W2Fe21C6 (Fm-3m): theory against experiment

Lattice constant a
- calculated, GGA-PBE: 10.47 Å
- lab: 10.533 Å (D8_4 ordered)
- lab: 10.54 Å (Cr23C6 type)